Computed values

Q: What does GGA-PBE give for NaCuInGaO₄ (P3m1)?
A: The theoretical density is 5.131 g cm⁻³, the ⟨d_NN⟩ is 2.018 Å, the a is 3.200 Å, the length of lattice vector c is 12.23 Å and the ⟨d_NN⟩ (Na site, 2-fold coordination) is 2.126 Å.

Task: estimate the GGA-PBE result for BiGa₂N₃ (P3m1).
Answer: theoretical density 7.507 g cm⁻³, ⟨d_NN⟩ 2.068 Å, a 3.331 Å, length of lattice vector c 17.98 Å and ⟨d_NN⟩ (Bi site, 4-fold coordination) 2.370 Å

Q: What does r²SCAN give for hcp Nb (P6₃/mmc)?
A: The theoretical density is 8.337 g cm⁻³, the ⟨d_NN⟩ is 2.859 Å, the a is 2.859 Å, the length of lattice vector c is 5.228 Å and the ⟨d_NN⟩ (Nb site, 12-fold coordination) is 2.975 Å.
In the lab, Nb (bcc, Im-3m) shows a density of 8.58 g/cm³ (293 K, X-ray diffraction).

Q: What does r²SCAN give for Ta3NbN4 (C2/m)?
A: The theoretical density is 13.48 g cm⁻³, the ⟨d_NN⟩ is 2.206 Å, the a is 10.24 Å, the cell length b is 5.914 Å, the length of lattice vector c is 7.607 Å and the angle between the a and c axes of the conventional cell is 132.3 degrees.

Q: What does GGA-PBEsol give for InAlO3 (R3c)?
A: The theoretical density is 6.171 g cm⁻³, the ⟨d_NN⟩ is 1.935 Å, the a is 5.151 Å, the length of lattice vector c is 13.34 Å and the ⟨d_NN⟩ (Al site, 6-fold coordination) is 1.939 Å.

Q: What does GGA-PBEsol give for W₃Mn₃Pt₂ (P-6m2)?
A: The theoretical density is 16.73 g cm⁻³, the ⟨d_NN⟩ is 2.587 Å, the a is 5.471 Å, the length of lattice vector c is 4.237 Å and the ⟨d_NN⟩ (W site, 12-fold coordination) is 2.677 Å.

Task: estimate the r²SCAN result for NiAs-type VS (P63/mmc).
Answer: theoretical density 5.199 g cm⁻³, ⟨d_NN⟩ 2.380 Å, a 3.177 Å, length of lattice vector c 6.064 Å and ⟨d_NN⟩ (V site, 6-fold coordination) 2.380 Å
Measurements on it find a density of 4.89 g/cm³ (hexagonal, theoretical density) and a = 3.35 Å (hP4).

Task: estimate the GGA-PBEsol result for HfNb₂Mo₃N₆ (P-6m2) (P-6m2 chemical order, 0% hetero-pairs).
Answer: theoretical density 9.913 g cm⁻³ and ⟨d_NN⟩ 2.163 Å

Q: What does GGA-PBEsol give for WC-type TaC?
A: The theoretical density is 14.13 g cm⁻³, the ⟨d_NN⟩ is 2.257 Å, the a is 3.026 Å, the length of lattice vector c is 2.859 Å and the shortest Ta–X distance (X any atom) is 2.257 Å.
In experiments on TaC (fcc, Fm-3m), the density is 14.5 g/cm³.

Task: estimate the GGA-PBEsol result for Mn3SeO6 (R3).
Answer: theoretical density 5.279 g cm⁻³, ⟨d_NN⟩ 1.914 Å, a 5.183 Å, length of lattice vector c 13.79 Å and ⟨d_NN⟩ (Se site, 6-fold coordination) 2.048 Å

Q: What does GGA-PBEsol give for LaScPb (I4/mmm)?
A: The theoretical density is 7.414 g cm⁻³, the ⟨d_NN⟩ is 3.173 Å, the a is 4.570 Å, the length of lattice vector c is 16.78 Å and the ⟨d_NN⟩ (Pb site, 9-fold coordination) is 3.234 Å.

Task: estimate the PBE+D3(BJ) result for SnSeTe (P3m1).
Answer: theoretical density 6.638 g cm⁻³, ⟨d_NN⟩ 2.897 Å, a 4.129 Å, length of lattice vector c 5.511 Å and ⟨d_NN⟩ (Sn site, 6-fold coordination) 2.917 Å

Task: estimate the GGA-PBEsol result for Cs₄AsF (R-3m).
Answer: theoretical density 4.439 g cm⁻³, ⟨d_NN⟩ 3.105 Å, a 6.327 Å, length of lattice vector c 20.25 Å and Cs-site bond distance averaged over the first neighbor shell 3.566 Å

Q: What does GGA-PBEsol give for AgCuSn₂ (Pmma)?
A: The theoretical density is 8.316 g cm⁻³, the ⟨d_NN⟩ is 2.663 Å, the a is 5.303 Å, the cell length b is 4.170 Å, the length of lattice vector c is 7.384 Å and the ⟨d_NN⟩ (Ag site, 8-fold coordination) is 2.809 Å.

Q: What does GGA-PBE give for Pb₂SnTiO₆ (P4mm)?
A: The theoretical density is 8.125 g cm⁻³, the ⟨d_NN⟩ is 2.066 Å, the a is 5.669 Å, the length of lattice vector c is 4.305 Å and the ⟨d_NN⟩ (Pb site, 12-fold coordination) is 2.937 Å.

Q: What does GGA-PBE give for W3GeSn5 (Fmm2)?
A: The theoretical density is 11.67 g cm⁻³, the ⟨d_NN⟩ is 2.838 Å, the a is 5.045 Å, the cell length b is 15.14 Å, the length of lattice vector c is 9.077 Å and the ⟨d_NN⟩ (Sn site, 10-fold coordination) is 2.973 Å.